Computed values

OFR2 predicts that Pd2Ni [I4/mmm] (+1% uniaxial strain along [001]) has a net magnetic moment of 0.50 μB/atom.
DFT-HSE06 predicts that TiAs [P6̄m2] (-1% biaxial strain in the (0001) plane) has a net magnetic moment of 0.46 μB/atom.
DFT-HSE06 gives FeC₂N₂S₂ [C2/m] (+0.75% uniaxial strain along [100]) (remark: not the ground state) a net magnetic moment of 0.57 μB/atom.
OFR2 predicts that Rb₂CrF₄ [I4/mmm] has a net magnetic moment of 0.57 μB/atom.
HSE03 predicts that SrMoF₆ [C2/m] (-0.75% biaxial strain in the (100) plane) has a net magnetic moment of 0.25 μB/atom.
DFT-PBEsol predicts that CoCu2In2 [P3m1] (remark: doubtful) has a net magnetic moment of 0.09 μB/atom.
DFT (LDA) predicts that Fe7Mn [Im-3m] has a net magnetic moment of 1.80 μB/atom.
r²SCAN+D3(BJ) gives HfVI₆ [C2/m] (+0.75% biaxial strain in the (0001) plane) a net magnetic moment of 0.00 μB/atom.
PBEsol+SOC gives FeOsRhGe [F4̄3m] a net magnetic moment of 0.99 μB/atom.
WC predicts that NbAgCo₃Ni [R3m] (+1.5% biaxial strain in the (0001) plane) has a net magnetic moment of 0.46 μB/atom.
DFT-r2SCAN predicts that BaNi₂Pb₂O₇ [I4/mmm] (on the lattice of BaNi2Sn2O7) has a net magnetic moment of 0.33 μB/atom.
WC gives PbVO₂H [P4/mmm] (remark: not the ground state) a net magnetic moment of 0.34 μB/atom.